Computed values

When CoLaS$_{3}$ in No. 62 is calculated with HSE06, the theoretical E$_{g}$ (direct) is 0.79 eV and the theoretical E$_{g}$ (with SOC) is 0.78 eV. We ran HSE06 on orthorhombic perovskite AlScO$_{3}$ and found that its theoretical E$_{g}$ (direct) is 6.74 eV and its theoretical E$_{g}$ (with SOC) is 6.57 eV. We ran HSE06 on CaSrF$_{4}$ in No. 166 and found that its theoretical E$_{g}$ (direct) is 9.24 eV and its theoretical E$_{g}$ (with SOC) is 9.04 eV. When In$_{2}$AgLiSe$_{4}$ in No. 82 is calculated with HSE06, the theoretical E$_{g}$ (direct) is 1.81 eV and the theoretical E$_{g}$ (with SOC) is 1.73 eV. We ran HSE06 on Li$_{5}$Na$_{3}$Br$_{8}$ in No. 166 and found that its theoretical E$_{g}$ (direct) is 5.79 eV, its theoretical E$_{g}$ (with SOC) is 5.61 eV and its theoretical spin-orbit-corrected direct band-gap energy is 5.61 eV. We ran HSE06 on Ag$_{2}$BaF$_{4}$ in No. 88 and found that its theoretical E$_{g}$ (direct) is 3.40 eV and its theoretical E$_{g}$ (with SOC) is 3.36 eV. We ran HSE06 on Zr$_{2}$EuBaO$_{6}$ in No. 123 and found that its theoretical E$_{g}$ (direct) is 2.40 eV. When Al$_{2}$H$_{3}$P$_{3}$O$_{9}$ in No. 176 is calculated with HSE06, the theoretical E$_{g}$ (direct) is 8.36 eV and the theoretical E$_{g}$ (with SOC) is 8.33 eV. When Mg$_{2}$(PO$_{4}$)(OH)·3H$_{2}$O in No. 14 is calculated with HSE06, the theoretical E$_{g}$ (direct) is 7.04 eV and the theoretical E$_{g}$ (with SOC) is 7.04 eV. We ran HSE06 on Sc$_{2}$CeLi$_{2}$Se$_{6}$ in No. 12 and found that its theoretical E$_{g}$ (direct) is 1.98 eV and its theoretical E$_{g}$ (with SOC) is 1.76 eV. We ran r2SCAN on SnNa$_{2}$GeO$_{4}$ in No. 31 and found that its theoretical E$_{g}$ (direct) is 3.30 eV and its theoretical E$_{g}$ (with SOC) is 3.22 eV. We ran HSE06 on K4FeP2S8 in P-1 and found that its theoretical E$_{g}$ (direct) is 3.47 eV. We ran HSE06 on MnTa$_{2}$P$_{6}$O$_{21}$ in No. 14 and found that its theoretical E$_{g}$ (direct) is 2.96 eV and its theoretical E$_{g}$ (with SOC) is 2.81 eV. We ran HSE06 on Na3ScSb2Te6 in No. 12 and found that its theoretical E$_{g}$ (direct) is 1.79 eV, its theoretical E$_{g}$ (with SOC) is 1.47 eV and its theoretical spin-orbit-corrected direct band-gap energy is 1.66 eV. When C4H16Ga2MnN4S4 in C2/c is calculated with r2SCAN+rVV10, the theoretical E$_{g}$ (direct) is 2.52 eV. We ran HSE06 on β-Hf$_{2}$O$_{9}$P$_{2}$ and found that its theoretical E$_{g}$ (direct) is 6.89 eV, its theoretical E$_{g}$ (with SOC) is 6.71 eV and its theoretical spin-orbit-corrected direct band-gap energy is 6.86 eV. We ran HSE06 on DySm$_{2}$Li$_{3}$Te$_{6}$ in No. 12 (remark: 4f levels left out) and found that its theoretical E$_{g}$ (direct) is 2.14 eV, its theoretical E$_{g}$ (with SOC) is 1.15 eV and its theoretical spin-orbit-corrected direct band-gap energy is 2.04 eV. We ran HSE06 on SrAuScS3 in Pnma and found that its theoretical E$_{g}$ (direct) is 0.83 eV, its theoretical E$_{g}$ (with SOC) is 0.79 eV and its theoretical spin-orbit-corrected direct band-gap energy is 0.79 eV. We ran r2SCAN+U on CeOF in P4/nmm and found that its theoretical E$_{g}$ (direct) is 1.77 eV. When orthorhombic perovskite CoLuO$_{3}$ is calculated with HSE06, the theoretical E$_{g}$ (direct) is 3.28 eV and the theoretical E$_{g}$ (with SOC) is 3.21 eV. We ran HSE06 on 12R-PbI$_{2}$ and found that its theoretical E$_{g}$ (direct) is 2.94 eV, its theoretical E$_{g}$ (with SOC) is 2.05 eV and its theoretical spin-orbit-corrected direct band-gap energy is 2.05 eV. As measured, PbI2 (P-3m1) has a band gap of 2.4 eV. As measured, PbI2 (hexagonal, P-3m1) has a band gap of 2.32 eV (298 K). When WPaPbO$_{6}$ in No. 163 is calculated with HSE06, the theoretical E$_{g}$ (direct) is 1.09 eV. When C$_{20}$H$_{12}$FeN$_{8}$Pt in No. 2 is calculated with r2SCAN+rVV10, the theoretical E$_{g}$ (direct) is 1.65 eV and the theoretical E$_{g}$ (with SOC) is 1.60 eV. We ran r2SCAN on CuYOTe in No. 129 and found that its theoretical E$_{g}$ (direct) is 2.24 eV and its theoretical E$_{g}$ (with SOC) is 1.45 eV. We ran HSE06 on VK$_{2}$Br$_{4}$F$_{2}$ in No. 139 and found that its theoretical E$_{g}$ (direct) is 2.50 eV. When Ga$_{3}$Ag$_{3}$SiSe$_{8}$ in No. 81 is calculated with HSE06, the theoretical E$_{g}$ (direct) is 2.10 eV and the theoretical E$_{g}$ (with SOC) is 2.05 eV. We ran HSE06 on IrCoBaO$_{6}$ in No. 149 and found that its theoretical E$_{g}$ (direct) is 1.28 eV. We ran HSE06 on CaKRb$_{3}$Cl$_{6}$ in No. 167 and found that its theoretical E$_{g}$ (direct) is 6.57 eV and its theoretical E$_{g}$ (with SOC) is 6.52 eV. When ZrCrO$_{4}$ in No. 13 is calculated with HSE06, the theoretical E$_{g}$ (direct) is 2.31 eV. We ran GW (G₀W₀@r2SCAN) on delta′-SrSiO$_{3}$ and found that its theoretical E$_{g}$ (direct) is 7.86 eV, its renormalisation factor Z at the valence-band maximum is 0.80, its Z$_{CBM}$ is 0.87, its theoretical E$_{g}$ (with SOC) is 7.85 eV and its theoretical spin-orbit-corrected direct band-gap energy is 7.86 eV. When TlKTe in No. 62 is calculated with r2SCAN+rVV10, the theoretical E$_{g}$ (direct) is 1.51 eV and the theoretical E$_{g}$ (with SOC) is 0.91 eV. We ran HSE06 on C$_{7}$H$_{10}$N$_{6}$O$_{8}$ in No. 15 and found that its theoretical E$_{g}$ (direct) is 4.99 eV and its theoretical E$_{g}$ (with SOC) is 4.97 eV.